Simulation summary

Crystal  System  Theory  Remark  Ga 1s binding energy shift without final-state effects, relative to the Ga average in the defect-free film [eV]  Defect-induced initial-state shift in the Ga 1s binding energy of the same atom [eV]
amorphous In-Ga mixed oxide with a molar In-to-Ga ratio of 1:2  Ga atom (bonded to 6 O; to 5 O without the defect; 4.00 Å from the defect) at an O vacancy holding two H (charge +2; as one H on metal and a hydroxyl; the missing O was bonded to 1 In and 2 Ga; nearest metals Ga at 1.8 Å, In at 2.1 Å, Ga at 2.2 Å, In at 3.3 Å and Ga at 3.6 Å)  DFT (r2SCAN)  not checked against measurements; a learned potential made the glass; the structure isn't a minimum in HSE06; without the cell's charged background, about 0.2 eV higher per unit of positive charge; with the core hole its sign may differ  0.01  0.67
amorphous InGaZnO4  Ga atom (bonded to 4 O; 3.71 Å from the defect) at an O vacancy holding two H (charge +2; as one H on metal and a hydroxyl; the missing O was bonded to 3 In and 1 Ga; nearest metals In at 2.1 Å, In at 2.2 Å, Ga at 2.3 Å, In at 2.4 Å and Ga at 3.4 Å)  DFT (r2SCAN)  not checked against measurements; a learned potential made the glass; without the cell's charged background, about 0.2 eV higher per unit of positive charge; with the core hole its sign may differ  -0.16  -0.10
non-crystalline Ga2O3  Ga atom (bonded to 4 O; 2.57 Å from the defect) at interstitial H (charge -1; as a hydroxyl; nearest metals Ga at 2.5 Å, Ga at 2.6 Å, Ga at 2.6 Å, Ga at 2.7 Å and Ga at 3.0 Å)  DFT (r2SCAN)  not checked against measurements; a learned potential made the glass; metals trap two of the electrons, and in HSE06 such forms are almost never as stable as charge +1; without the cell's charged background, about 0.2 eV higher per unit of positive charge; with the core hole its sign may differ  -0.02  -0.28
amorphous In-Ga-Zn oxide (In:Ga:Zn = 4:1:1)  Ga atom (bonded to 5 O; 3.94 Å from the defect) at an O vacancy holding two H (charge +2; as one H on metal and a hydroxyl; the missing O was bonded to 2 In, 1 Ga and 1 Zn; nearest metals In at 1.6 Å, Ga at 2.4 Å, In at 2.5 Å, Zn at 2.8 Å and In at 3.7 Å)  DFT (r2SCAN)  not checked against measurements; a learned potential made the glass; without the cell's charged background, about 0.2 eV higher per unit of positive charge; with the core hole its sign may differ  -0.10  -0.03
amorphous In-Ga-Zn oxide (In:Ga:Zn = 3:2:1)  Ga atom (bonded to 4 O; 3.97 Å from the defect) at interstitial H (charge +1; as a hydroxyl; nearest metals Ga at 2.4 Å, Zn at 2.5 Å, Ga at 3.1 Å, In at 3.2 Å and Zn at 3.7 Å)  DFT (r2SCAN)  not checked against measurements; a learned potential made the glass; without the cell's charged background, about 0.2 eV higher per unit of positive charge; with the core hole its sign may differ  -0.04  0.06
amorphous In-Ga-Zn oxide (In:Ga:Zn = 2:1:1)  Ga atom (bonded to 4 O; 2.62 Å from the defect) at interstitial H (charge -1; as a hydroxyl; nearest metals Ga at 2.5 Å, Ga at 2.6 Å, In at 2.7 Å, In at 2.7 Å and In at 2.8 Å)  DFT (r2SCAN)  not checked against measurements; a learned potential made the glass; metals trap two of the electrons, and in HSE06 such forms are almost never as stable as charge +1; includes a lasting rearrangement of the glass; without the cell's charged background, about 0.2 eV higher per unit of positive charge; with the core hole its sign may differ  -0.02  0.09
amorphous In-Ga-Zn oxide (In:Ga:Zn = 1:4:1)  Ga atom (bonded to 4 O; 2.39 Å from the defect) at interstitial H (charge -1; as a hydroxyl; nearest metals Ga at 2.4 Å, In at 2.4 Å, Ga at 2.6 Å, Ga at 2.7 Å and Ga at 3.3 Å)  DFT (r2SCAN)  not checked against measurements; a learned potential made the glass; metals trap two of the electrons, and in HSE06 such forms are almost never as stable as charge +1; includes a lasting rearrangement of the glass; without the cell's charged background, about 0.2 eV higher per unit of positive charge; with the core hole its sign may differ  0.18  0.46
amorphous oxide with a metal composition of In:Ga:Zn = 1:2:1  Ga atom (bonded to 4 O; 3.35 Å from the defect) at an O vacancy (charge +2; the missing O was bonded to 3 In; nearest metals In at 2.3 Å, In at 2.5 Å, In at 2.7 Å, Ga at 3.3 Å and Ga at 3.9 Å)  DFT (r2SCAN)  not checked against measurements; a learned potential made the glass; without the cell's charged background, about 0.2 eV higher per unit of positive charge; with the core hole its sign may differ  -0.06  0.24
amorphous Ga-Zn mixed oxide with a molar Ga-to-Zn ratio of 2:1  Ga atom (bonded to 5 O; 3.85 Å from the defect) at interstitial H (charge +1; as a hydroxyl; nearest metals Ga at 2.2 Å, Ga at 2.3 Å, Ga at 2.6 Å, Ga at 2.8 Å and Ga at 3.4 Å)  DFT (r2SCAN)  not checked against measurements; a learned potential made the glass; without the cell's charged background, about 0.2 eV higher per unit of positive charge; with the core hole its sign may differ  -0.45  -0.03
amorphous oxide with a metal composition of In:Ga:Zn = 1:1:4  Ga atom (bonded to 4 O; 3.65 Å from the defect) at an O vacancy (charge +2; the missing O was bonded to 1 In and 3 Zn; nearest metals Zn at 1.9 Å, Zn at 2.1 Å, In at 2.2 Å, Zn at 2.5 Å and Zn at 3.6 Å)  DFT (r2SCAN)  not checked against measurements; a learned potential made the glass; without the cell's charged background, about 0.2 eV higher per unit of positive charge; with the core hole its sign may differ  -0.45  0.11
amorphous Ga-Zn mixed oxide with a molar Ga-to-Zn ratio of 5:1  Ga atom (bonded to 4 O; 3.43 Å from the defect) at an O vacancy holding two H (charge 0; as two H on metals; the missing O was bonded to 3 Ga; nearest metals Ga at 1.6 Å, Ga at 2.0 Å, Ga at 2.1 Å, Ga at 3.5 Å and Ga at 3.5 Å)  DFT (r2SCAN)  not checked against measurements; a learned potential made the glass; with the core hole its sign may differ  -0.35  0.08
amorphous In-Ga-Zn oxide (In:Ga:Zn = 1:3:2)  Ga atom (bonded to 5 O; 3.75 Å from the defect) at interstitial H (charge -1; as a hydroxyl; nearest metals Ga at 2.5 Å, Zn at 2.5 Å, Ga at 2.6 Å, In at 3.0 Å and Zn at 3.4 Å)  DFT (r2SCAN)  not checked against measurements; a learned potential made the glass; metals trap two of the electrons, and in HSE06 such forms are almost never as stable as charge +1; without the cell's charged background, about 0.2 eV higher per unit of positive charge; with the core hole its sign may differ  -0.20  -0.06
amorphous oxide with a metal composition of In:Ga:Zn = 4:2:3  Ga atom (bonded to 4 O; 3.36 Å from the defect) at an O vacancy holding one H (charge -1; as H on metal; the missing O was bonded to 3 In; nearest metals In at 1.4 Å, In at 2.1 Å, In at 2.3 Å, Zn at 2.9 Å and Zn at 3.3 Å)  DFT (r2SCAN)  not checked against measurements; a learned potential made the glass; it may ionize in a larger cell; metals trap two of the electrons, and in HSE06 such forms are almost never as stable as charge +1; without the cell's charged background, about 0.2 eV higher per unit of positive charge; with the core hole its sign may differ  -0.36  -0.10
amorphous In-Ga-Zn oxide (In:Ga:Zn = 3:1:2)  Ga atom (bonded to 4 O; 3.25 Å from the defect) at an O vacancy (charge 0; the missing O was bonded to 2 In and 2 Zn; nearest metals Zn at 1.7 Å, In at 2.0 Å, Zn at 2.3 Å, In at 2.5 Å and In at 3.2 Å)  DFT (r2SCAN)  not checked against measurements; a learned potential made the glass; it may ionize in a larger cell; with the core hole its sign may differ  0.12  0.15
amorphous In-Ga-Zn oxide (In:Ga:Zn = 2:2:1)  Ga atom (bonded to 5 O; to 4 O without the defect; 2.38 Å from the defect) at interstitial H (charge -1; as a hydroxyl; nearest metals Ga at 2.4 Å, In at 2.6 Å, In at 2.7 Å, In at 3.2 Å and In at 3.2 Å)  DFT (r2SCAN)  not checked against measurements; a learned potential made the glass; metals trap two of the electrons, and in HSE06 such forms are almost never as stable as charge +1; includes a lasting rearrangement of the glass; without the cell's charged background, about 0.2 eV higher per unit of positive charge; with the core hole its sign may differ  -0.03  -0.15
amorphous In-Ga mixed oxide with a molar In-to-Ga ratio of 1:1  Ga atom (bonded to 4 O; 3.56 Å from the defect) at interstitial H (charge -1; as a hydroxyl; nearest metals Ga at 2.5 Å, In at 2.7 Å, Ga at 2.8 Å, In at 3.1 Å and Ga at 3.3 Å)  DFT (r2SCAN)  not checked against measurements; a learned potential made the glass; it may ionize in a larger cell; metals trap two of the electrons, and in HSE06 such forms are almost never as stable as charge +1; includes a lasting rearrangement of the glass; without the cell's charged background, about 0.2 eV higher per unit of positive charge; with the core hole its sign may differ  0.06  0.00
amorphous In-Ga mixed oxide with a molar In-to-Ga ratio of 1:5  Ga atom (bonded to 4 O; 3.11 Å from the defect) at interstitial H (charge -1; as H on metal; nearest metals Ga at 1.6 Å, Ga at 2.6 Å, Ga at 3.1 Å, Ga at 3.2 Å and Ga at 3.3 Å)  DFT (r2SCAN)  not checked against measurements; a learned potential made the glass; usually not the lowest form at this charge; without the cell's charged background, about 0.2 eV higher per unit of positive charge; with the core hole its sign may differ  0.05  -0.20
amorphous oxide with a metal composition of In:Ga:Zn = 1:3:6  Ga atom (bonded to 4 O; 3.77 Å from the defect) at an O vacancy holding one H (charge -1; as H on metal; the missing O was bonded to 1 Ga and 2 Zn; nearest metals Ga at 1.5 Å, Zn at 1.7 Å, Zn at 1.8 Å, Zn at 2.7 Å and Ga at 3.3 Å)  DFT (r2SCAN)  not checked against measurements; a learned potential made the glass; metals trap two of the electrons, and in HSE06 such forms are almost never as stable as charge +1; without the cell's charged background, about 0.2 eV higher per unit of positive charge; with the core hole its sign may differ  -0.19  -0.24
amorphous oxide with a metal composition of In:Ga:Zn = 2:1:2  Ga atom (bonded to 5 O; 4.00 Å from the defect) at an O vacancy (charge 0; the missing O was bonded to 2 In and 2 Zn; nearest metals Zn at 1.6 Å, Zn at 1.7 Å, In at 1.9 Å, In at 2.6 Å and Ga at 3.4 Å)  DFT (r2SCAN)  not checked against measurements; a learned potential made the glass; with the core hole its sign may differ  -0.10  -0.09
amorphous oxide with a metal composition of In:Ga:Zn = 10:1:1  Ga atom (bonded to 4 O; 3.11 Å from the defect) at an O vacancy holding one H (charge +1; as H on metal; the missing O was bonded to 4 In; nearest metals In at 2.0 Å, In at 2.3 Å, In at 2.6 Å, In at 2.7 Å and Ga at 3.4 Å)  DFT (r2SCAN)  not checked against measurements; a learned potential made the glass; without the cell's charged background, about 0.2 eV higher per unit of positive charge; with the core hole its sign may differ  0.10  0.04
amorphous oxide with a metal composition of In:Ga:Zn = 2:3:1  Ga atom (bonded to 4 O; 3.98 Å from the defect) at an O vacancy holding one H (charge +1; as H on metal; the missing O was bonded to 2 In, 1 Ga and 1 Zn; nearest metals Ga at 1.8 Å, In at 2.1 Å, Zn at 2.5 Å, In at 2.5 Å and In at 3.6 Å)  DFT (r2SCAN)  not checked against measurements; a learned potential made the glass; without the cell's charged background, about 0.2 eV higher per unit of positive charge; with the core hole its sign may differ  0.25  0.14